[r2SCAN meta-GGA] W (tungsten) [Im-3m, No. 229], ordered alloy with Si substituting for 1 of 16 W atoms, W15Si (Pm-3m), neutral cell, [100] uniaxial tension with lateral and shear stresses relaxed: distance between the W-W neighbours that the load stretches most (at 0% tensile strain) = 3.152 Å, distance between the W-W neighbours that the load stretches most (at 1% tensile strain) = 3.183 Å, distance between the W-W neighbours that the load stretches most (at 2.5% tensile strain) = 3.229 Å, distance between the W-W neighbours that the load stretches most (at 5% tensile strain) = 3.304 Å, distance between the W-W neighbours that the load stretches most (at 7.5% tensile strain) = 3.379 Å, distance between the W-W neighbours that the load stretches most (at 10% tensile strain) = 3.456 Å
[LAK on r²SCAN geometries] amorphous In-Zn-O with In:Zn = 5:1, H atom (of a hydroxyl; nearest O at 0.979 and 2.71 Å; its O has In at 2.18 Å (which has 4 O), In at 2.32 Å (6 O), In at 2.32 Å (6 O)) at interstitial H (charge -1; as a hydroxyl; nearest metals In at 2.4 Å, In at 2.7 Å, In at 2.8 Å, In at 2.8 Å and Zn at 3.2 Å) (remark: such values missed their lab check, which had only other elements; a learned potential made the glass; it may ionize in a larger cell; metals trap two of the electrons, and in HSE06 such forms are almost never as stable as charge +1; includes a lasting rearrangement of the glass): quadrupole coupling C_Q of ²H = 0.262 MHz, field-gradient asymmetry η = 0.02